First-principles data

* (10-10) hexagonal DyAgPb surface (P63mc), 4.1 Å film: PBEsol mean distance to the nearest neighbour 2.920 Å, distance between the film's outermost nuclei 2.849 Å, shortest distance between two atoms 2.790 Å
* (010) orthorhombic La2NiGaSi2 surface (Imm2), 8.4 Å film: PBEsol mean distance to the nearest neighbour 2.528 Å, distance between the film's outermost nuclei 6.605 Å, shortest distance between two atoms 2.238 Å
* (010) monoclinic Sc3TeSe surface (P21/m), 7.8 Å film: r²SCAN mean distance to the nearest neighbour 2.809 Å, distance between the film's outermost nuclei 6.307 Å, shortest distance between two atoms 2.676 Å
* (110) tetragonal RhNi3Al4 surface (P4/mmm), 4.1 Å film: r²SCAN mean distance to the nearest neighbour 2.456 Å, distance between the film's outermost nuclei 2.200 Å, shortest distance between two atoms 2.437 Å
* monoclinic NbSn3S8 (C2/m), 2D form, 1 layer: r²SCAN+D3(BJ) mean distance to the nearest neighbour 2.522 Å, height between the outermost atoms 3.029 Å, lattice constant a 3.583 Å, lattice constant b 12.82 Å
* (100) tetragonal LaNi2SnP surface (P4/nmm), 4.3 Å film: r²SCAN mean distance to the nearest neighbour 2.488 Å, distance between the film's outermost nuclei 2.544 Å, shortest distance between two atoms 2.297 Å
* (010) orthorhombic CrCo5 surface (Amm2), 4.9 Å film: PBEsol mean distance to the nearest neighbour 2.306 Å, distance between the film's outermost nuclei 3.514 Å, shortest distance between two atoms 2.134 Å
* (11-20) rhombohedral Hf2NbMoC4 surface (R3m), 6.4 Å film: r²SCAN mean distance to the nearest neighbour 2.093 Å, distance between the film's outermost nuclei 4.776 Å, shortest distance between two atoms 1.998 Å
* trigonal Ga2SeS (P-3m1), 2D form, 1 layer: r²SCAN+D3(BJ) mean distance to the nearest neighbour 2.393 Å, height between the outermost atoms 4.669 Å, lattice constant a 3.664 Å
* (100) tetragonal CaMnNiP2 surface (I-4m2), 3.8 Å film: PBEsol mean distance to the nearest neighbour 2.332 Å, distance between the film's outermost nuclei 2.541 Å, shortest distance between two atoms 2.160 Å
* (100) tetragonal MnPt7Si2 surface (I4/mmm), 3.9 Å film: r²SCAN (remark: not the ground state) mean distance to the nearest neighbour 2.439 Å, distance between the film's outermost nuclei 2.210 Å, shortest distance between two atoms 2.390 Å
* (110) monoclinic PbSnSTe surface (P21/m), 11.0 Å film: HSE06 mean distance to the nearest neighbour 2.781 Å, distance between the film's outermost nuclei 10.42 Å, shortest distance between two atoms 2.559 Å
* Ti3Ir2NiInAl2 (Amm2), (010) surface, 12.5 Å film: r²SCAN mean distance to the nearest neighbour 2.529 Å, distance between the film's outermost nuclei 10.96 Å, shortest distance between two atoms 2.418 Å
* MnCo (Pmma), (100) surface, 11.6 Å film: PBEsol mean distance to the nearest neighbour 2.346 Å, distance between the film's outermost nuclei 9.624 Å, shortest distance between two atoms 2.304 Å
* WMoIrAg, (001)-oriented slab, about 10 Å thick (on the ordered crystal's own axes), with Ru for the outermost Mo: PBEsol mean distance to the nearest neighbour 2.629 Å, height between the outermost atoms 7.526 Å, distance from a replaced site to the nearest atom of the rest of the film 2.570 Å
* rhombohedral MoSSe (R3m), 2D form, 1 layer: HSE06+D3 mean distance to the nearest neighbour 2.428 Å, height between the outermost atoms 3.204 Å, lattice constant a 3.200 Å